DFT (r2SCAN) gives EuSe2 (space group Immm) a D(E) averaged from about 0.4 eV below to about 0.4 eV above EF of 1.231 states/eV per atom, a near-EF spin polarization of 83.44 % and a largest atomic spin magnetic moment of 6.219 μB. r2SCAN+SOC predicts that the (10-10) facet of PtPdSb2 (space group P-3m1) (7.1-Å-thick slab) has a work function φ of 4.72 eV. hybrid DFT (HSE06) predicts that a Fe-on-Sb substitution (site 2 of 4) in Sb4Te3 (space group R-3m) (on 1 of 32 sublattice sites) (remark: doubtful: the moment doesn't fit the electron count, so bands are partly filled on this k-mesh) has a calculated E_gap (HOMO-LUMO) of 0.000 eV, a total spin magnetic moment of the cell of 4.5 μB and a largest atomic spin magnetic moment of 3.590 μB. r2SCAN+rVV10 gives YSc2Cu (space group Cmcm) a D(E) averaged from about 0.2 eV below to about 0.2 eV above EF of 0.947 states/eV per atom. DFT (PBEsol) gives the (100) facet of Zn3Cd2Se5 (space group I-4m2) (6.1-Å-thick slab) an ionization potential of 5.54 eV. r2SCAN+SOC gives a Cd-on-Zn substitution in ZnMg5O6 (space group R32) (on 1 of 4 sublattice sites) a ΔE_sub of 1.30 eV. DFT (PBEsol) gives the (001) surface of Ni3Si4 (space group C2/m) (9.0 Å film) a work function φ of 4.45 eV. DFT (r2SCAN) gives a Sn-on-Sb substitution (site 1 of 4) in a sheet of Sb4Se3Te3 (25% Sn-doped) (remark: doubtful) a work function φ of 5.11 eV. SevenNet-l3i5 (machine-learned potential) predicts that Ti4Pt5Zn (space group P4/mmm) has a V/N of 15.5 Å³ per atom. DFT (r2SCAN) gives the (001) facet of Cu4Au5 (space group I4/mmm) (7.3-Å-thick slab) a mean NN distance of 2.566 Å, a film thickness t from the outermost nuclear positions of 5.353 Å and a smallest interatomic separation of 2.485 Å. hybrid DFT (HSE06) gives Cs2AsPS6 (space group Imm2) a heat of formation of -0.68 eV atom⁻¹. HSE12s gives an Al-on-Si substitution (site 4 of 4) in HfSi2C3 (space group P3m1) (6.25% Al-doped) (remark: doubtful) a calculated largest gap near EF of 1.586 eV, a total spin magnetic moment of the cell of 0.000 μB and a largest atomic spin magnetic moment of 0.000 μB. EV93 predicts that a Co-on-Ge substitution in GeS2 (space group P4_2/nmc) (on 1 of 8 sublattice sites) (remark: doubtful: the moment doesn't fit the electron count, so bands are partly filled on this k-mesh) has a total spin magnetic moment of the cell of 3.222 μB and a largest atomic spin magnetic moment of 2.011 μB. DFT (PBEsol) gives neutral B in an interstitial position in NiCo6Si7 (space group C2/m) (supercell of 28 atoms) (remark: doubtful: the cells may differ in a second way, such as a distortion that only some of them made, so their differences needn't come from the stated change) a D(E) averaged from about 0.4 eV below to about 0.4 eV above EF of 0.352 states/eV per atom, a total spin magnetic moment of the cell of 0.000 μB and a largest atomic spin magnetic moment of 0.000 μB. hybrid DFT (HSE06) gives the (100) surface of Sb4SeTe5 (space group Imm2) (8.7 Å film) a D(E) averaged from about 0.2 eV below to about 0.2 eV above EF of 0.289 states/eV per atom. vdW-DF3-opt1 predicts that Al12W3Ta (space group Immm) (remark: doubtful: it includes the strain energy of another functional's geometry) has a ΔH_mix relative to TaAl3 (I4/mmm) and WAl3 (I4/mmm) of -4.896 meV per atom.